Calculated properties

Task: estimate the DFT (LDA) result for Hf3Nb3C5 (Cm).
Answer: density of states within about 0.4 eV of the Fermi energy 0.296 states/eV per atom

Q: What does DFT (PBE) give for AgAl6 (C2/m) (remark: doubtful)?
A: The density of states within about 0.4 eV of the Fermi energy is 0.364 states/eV per atom.

Q: What does DFT (PBE) give for a neutral H interstitial in Ba2LaCu2TaO8 (P4/mmm) (28-atom cell)?
A: The density of states within about 0.4 eV of the Fermi energy is 0.169 states/eV per atom.

Task: estimate the DFT (r2SCAN) result for substitutional potassium on the barium site (KBa) in BaPd2As2 (P4/mmm) (16.7% K-doped).
Answer: density of states within about 0.4 eV of the Fermi energy 0.536 states/eV per atom

Task: estimate the vdW-DF-C09 result for substitutional iron on the nickel site (FeNi) in MnP-type NiSi (6.25% Fe-doped).
Answer: density of states within about 0.4 eV of the Fermi energy 0.302 states/eV per atom

Task: estimate the TPSS result for Zn substituting for Fe in bcc Fe (Im-3m) (12.5% Zn).
Answer: density of states within about 0.4 eV of the Fermi energy 0.726 states/eV per atom, spin polarisation of the electronic states near the Fermi level 9.32 %, total magnetic moment per cell 16.17 Bohr magnetons and maximum local spin moment 2.334 Bohr magnetons

Task: estimate the DFT (LDA) result for a neutral zirconium self-interstitial (Zr(i)) in ordered Zr0.5Ti0.5Se2 (P2/m) (biaxially strained by +2.4% in the (100) plane, cell of 24 atoms).
Answer: density of states within about 0.4 eV of the Fermi energy 0.467 states/eV per atom

Task: estimate the revPBE result for a substitutional phosphorus dopant (PSn) (site 1 of 2) in Sn (P63/mmc) (12.5% P-doped) (remark: doubtful).
Answer: density of states within about 0.4 eV of the Fermi energy 0.239 states/eV per atom

Q: What does DFT (PBEsol) give for substitutional silicon on the beryllium site (SiBe) (6-fold site) in C15b Be5Au (5% Si-doped)?
A: The density of states within about 0.4 eV of the Fermi energy is 0.174 states/eV per atom.

Q: What does DFT (PBEsol) give for AlWRu (P3m1)?
A: The density of states within about 0.4 eV of the Fermi energy is 0.691 states/eV per atom.

Task: estimate the DFT (PBEsol) result for substitutional gallium on the lithium site (GaLi) in LiCd (Fd-3m) (1 out of 16).
Answer: density of states within about 0.4 eV of the Fermi energy 0.301 states/eV per atom

Task: estimate the DFT (PBEsol) result for Ti2NbC3 (Immm).
Answer: density of states within about 0.4 eV of the Fermi energy 0.273 states/eV per atom, intraband plasma frequency ωp (isotropic average) 5.250 eV, ρ0λ averaged over transport directions 11.16 10⁻¹⁶ Ω m² and alloy formation enthalpy from the Fm-3m parent compounds TiC and NbC -34.48 meV per atom

Q: What does DFT (r2SCAN) give for the (11-20) surface of InBi (P63/mmc) (4.3 Å slab) (remark: doubtful)?
A: The density of states within about 0.4 eV of the Fermi energy is 0.604 states/eV per atom.

Q: What does revTPSS give for TaNb3P2N2 (Pm)?
A: The density of states within about 0.4 eV of the Fermi energy is 0.408 states/eV per atom.

Task: estimate the DFT (PBE) result for neutral carbon in an interstitial position (C(i)) in CoNi2S4 (I41/amd) (28-atom simulation cell).
Answer: density of states within about 0.4 eV of the Fermi energy 0.566 states/eV per atom

Task: estimate the DFT (LDA) result for Ge substituting for Ga (site 4 of 5) in Ga5As2Sb3 (R3m) (6.67% Ge).
Answer: density of states within about 0.4 eV of the Fermi energy 0.163 states/eV per atom